DFT (LDA) gives In3AlAs4 (Cc) a formation energy of -0.26 eV/atom.